4H-SiC (space group P63mc), Be on Si's site next to Mg on Si's site, in its lowest form at each charge | DFT (r2SCAN) (remark: not checked against measurements) | minimum principal component of the elastic dipole tensor for q = 0 (positive = expansive): 1.5 eV | intermediate principal elastic dipole component, charge 0 (sign convention: positive = expansive): 11.1 eV | largest principal value of the elastic dipole tensor in charge state 0 (positive for lattice expansion): 11.9 eV
MoO$_2$Cl$_2$ on Si-terminated tetragonal MoSi$_2$(112) with 5.6 preadsorbed I atoms per nm², 1.24 nm² cell | optB88-vdW//rev-vdW-DF2 (remark: the same calculation in rev-vdW-DF2 missed its lab check on clean surfaces; the surface itself rearranges; the layer rearranges into a higher form than its reference, and a lower one may exist; an adsorbed state may be short-lived; the search may have missed a lower arrangement of the layer) | adsorption energy difference from the bare surface (positive if weaker): 1.37 eV
rutile titania (space group P4$_2$/mnm, No. 136), Au$_\text{Ti}$ defect, net spin 1 μB at charge 0 and 0 μB at charge -1, in a metastable form at charge 0 and -1 | hybrid DFT (HSE06) (remark: one charge is never the lowest (negative U); depends on the cell's size; a lower state was found) | mass-weighted atomic displacement between the relaxed 0 and -1 charge states: 3.12 amu^½ Å | peak atomic displacement for the 0/-1 charge-state pair: 0.25 angstrom
CH$_3$CH$_2$OH(ad) → CH$_2$CH$_2$OH(ad) + H(ad) on Cp/Ir(111) (Cp precoverage 1.9 × 10¹⁴ cm⁻²), 1.61 nm² cell | harmonic transition-state theory on RPBE//rev-vdW-DF2 (remark: the layer has a lower arrangement that the search missed; the reactant is unbound in this method, so this means little) | log10 of the forward rate constant in s⁻¹ at 200 °C: 1.5 | log10 of the forward rate constant in s⁻¹ at 300 °C: 3.3 | log10 of the forward rate constant in s⁻¹ at 400 °C: 4.6
hexagonal La2O3 (space group P-3m1), Sr on La's site next to a vacancy of O, charge 0, spin 1/2, on the O site with 6 La at a mean 2.73 Å, about Cs symmetry, nucleus: La with 6 O at 2.30 to 2.72 Å, with the most spin | r2SCAN on HSE06 geometries (remark: the isotropic part lacks core polarization) | isotropic hyperfine constant a$_{iso}$ of ¹³⁹La: 158 MHz | axial component T of the ¹³⁹La A-tensor (A∥ = a$_{iso}$ + 2T): 23.7 MHz
In on Al's site near the interface of amorphous Al2O3 on amorphous InGa3Zn2O8, 1.4 Å into the amorphous Al2O3 from interface 1, at a site bonded to 4 O, Fermi level at the VBM of amorphous InGa3Zn2O8, against tetragonal In and fcc Al | DFT (r2SCAN) (remark: one site in one model; not checked against measurements) | ΔH$_f$ (q = 0): 3.61 eV
cleavage of the Si–Ge bond by aqueous OH⁻ in the Si(GeH$_3$)(OH)F-GeH$_3$ cluster model of SiGe, 3 further explicit waters, etchant at 1 mol/L, associative path | ωB97M-V/SMD//B3LYP-D4 (remark: this method missed its lab check) | relative Gibbs energy of the pre-reactive complex (25 °C, separated reactants as zero): -21.1 kJ mol⁻¹ | G$_{rel}$ of the 1st TS (Si–O formation with 2-fold H transfer, 25 °C, separated reactants as reference): 22.3 kJ mol⁻¹ | Gibbs energy change from the separated reactants to the first intermediate (adduct) at 25 °C: -26.7 kJ mol⁻¹ | ΔG of TS2 vs. separated reactants (Si–Ge cleavage, 25 °C): -23.1 kJ mol⁻¹ | ΔG(separated reactants → Int2) at 25 °C, with the bond cleaved and a new substituent on the central atom: -47.3 kJ mol⁻¹ | Gibbs free energy of TS3 (H transfer) relative to the separated reactants at 25 °C: -39.8 kJ mol⁻¹
amorphous In-Ga-Zn oxide (In:Ga:Zn = 1:2:1), O atom (of a hydroxyl; neighbours Ga at 1.88 Å (which has 4 O), In at 2.11 Å (4 O); H at 1.005 Å; 1.0 Å from the defect) at interstitial H (charge +1; as a hydroxyl; nearest metals Ga at 2.4 Å, Ga at 2.5 Å, In at 2.6 Å, Ga at 2.7 Å and In at 3.0 Å), 1 eV broadening, energy scale calibrated to ZnO's measured peak | LAK with a full core hole on r2SCAN geometries (remark: not checked against measurements; a learned potential made the glass) | O K-edge XANES peak height (absolute cross section, peak 1 of 2): 1.02 Mb | cross section at the 2nd of 2 maxima in the O K-edge NEXAFS: 1.44 Mb
Pt(111)/wz-Al$_{0.67}$Sc$_{0.33}$N(0001)/Pt(111) heterostructure under short-circuit conditions, 8 cation planes thick, ordered alloy with zigzag chains of the rarer cation, fcc Pt strained to fit the film, abrupt single-domain model, with Hf in place of all the outermost cations at its top interface, polarized away from the top interface | RPBE on r2SCAN+rVV10 geometries (remark: not checked against measurements) | electric field in the film perpendicular to the interfaces (positive in the polarisation direction): -3.0 MV/cm
indium gallium zinc oxide InGaZnO4 (space group P2/m), technetium dopant on a gallium site, Ga and Zn ordered in rows, charge 0, spin 2, about Cs symmetry, nucleus: O with 2 Zn at 1.94 to 1.95 Å, 1 Ga at 2.02 Å and 1 Tc at 2.20 Å, 2.2 Å from the atom with the most spin | DD-PBE0 on HSE06 geometries | isotropic ¹⁷O HFCC: -22.0 MHz | A$_{dip}$(¹⁷O) (A∥ = A$_{iso}$ + 2A_dip): -2.56 MHz | electric quadrupole interaction constant eQV_zz/h of O-17: 0.50 MHz | spin density integrated over the atom's Voronoi cell: 0.154 electrons
the first transition state in the aqueous oxidation of the In-P bond of In(OH)2(H2O)-PH2 (a cluster model of InP) by H2O2, 6 further explicit waters, etchant at 1 mol/L, multistep oxidation; at this point: In-O forms and 2 H transfers | B3LYP-D4/C-PCM | length of the In–P bond to the leaving group: 2.537 angstrom | abs(ν$_{imag}$): 572 cm^-1 | d(In–O) of the forming bond: 2.631 angstrom | angle θ between the incipient bond and the bond to the leaving group (LG): 173 °
α-cristobalite SiO$_2$(101) surface with 4.9 single silanol groups/nm², reaction O-H* + Pd(acac)2 → O-Pd(acac)* + Hacac (first ligand exchange), 1.63 nm² cell | RPBE//r2SCAN+rVV10 (remark: r2SCAN+rVV10 missed its lab check on barriers; the path ends above the lowest product, and the step's own rise may be far lower) | maximum rise in energy from any state to a later one on the full reaction and desorption profile: 1.55 eV